First-principles data

Within r2SCAN, a free-standing 0.59 nm thick (001) film of TaAs in I41md (4 atomic layers, unlike faces with the top one Ta-terminated, with 8.4 O atoms/nm² adsorbed in an ordered layer on the top face) is found to have an O height above the topmost atom of the film of 1.00 Å and a closest contact distance from adsorbed oxygen to any tantalum atom of 1.99 Å.